Computed values

tetragonal BaTiO3 [P4mm], Cd on Ti's site; DD-RSH-CAM (remark: the perfect host is probably unstable at 0 K); Cd–O nearest-neighbour bond length for charge 0: 2.16 Å; off-centre displacement of the Cd atom at charge 0: 0.08 Å; Cd–O nearest-neighbour bond length for charge -2: 2.20 Å; off-centre displacement of the Cd atom at charge -2: 0.08 Å